Simulation summary

We ran transition-state theory on optB88-vdW//r2SCAN+rVV10 on the reaction C3H7O* + H2O → iPrOH + OH* at a full inhibitor layer of isopropanol (bound by iPrOH → C3H7O* + ½ H2; 4.0 per nm²) on clean (110) facet of W (1.48 nm² cell, gas at 10 Pa) (remark: r2SCAN+rVV10 missed its lab check on layers' densities and losses) and found that its Arrhenius activation energy of desorption of the gaseous product (250 °C) is 1.02 eV and its log10 of the rate constant of desorption of the gaseous product in s⁻¹ (250 °C) is 8.6.

When the reaction C3H4F3S* + H* → CF3C2H4SH at a full inhibitor layer of CF3C2H4SH (bound by CF3C2H4SH + OH* → C3H4SF3* + H2O; 3.3 per nm²) on a-HfO2 (6.7 OH/nm²) (1.19 nm² cell) is calculated with transition-state theory on optB88-vdW//r2SCAN+rVV10 (remark: r2SCAN+rVV10 missed its lab check on layers' densities and losses; one patch of a glass that a learned potential made), the Arrhenius activation energy of desorption of the gaseous product (250 °C) is 1.42 eV and the log10 of the rate constant of desorption of the gaseous product in s⁻¹ (250 °C) is 4.7.

We ran transition-state theory on optB88-vdW//r2SCAN+rVV10 on the reaction C10H23Si* + H2 → C10H24Si + H* at a full inhibitor layer of (dimethylamino)dimethyl(octyl)silane (bound by SiMe2(nOct)(NMe2) + H* → SiC10H23* + C2H7N; 2.8 per nm²) on amorphous SiO2 with 4.1 OH per nm² (1.45 nm² cell, gas at 10 Pa) (remark: r2SCAN+rVV10 missed its lab check on layers' densities and losses; one patch of a glass that a learned potential made; the reference surface relaxed to a lower form; the slab has a lower form) and found that its Arrhenius activation energy of desorption of the gaseous product (250 °C) is 1.46 eV and its log10 of the rate constant of desorption of the gaseous product in s⁻¹ (250 °C) is 5.3.

When the reaction O-H* + Ru(acac)2(CO)2 → O-Ru(acac)(CO)2* + Hacac (Ru(acac)2(CO)2 = bis(acetylacetonato)dicarbonylruthenium) on a-Al2O3 (7.2 OH/nm²) (2.22 nm² cell, gas at 10 Pa) is calculated with transition-state theory on HSE06-D3(BJ)//r2SCAN+rVV10 (remark: not checked against measurements; one patch of a glass that a learned potential made; the slab has a lower form), the Arrhenius activation energy of desorption of the gaseous product (250 °C) is 1.30 eV and the log10 of the rate constant of desorption of the gaseous product in s⁻¹ (250 °C) is 6.4.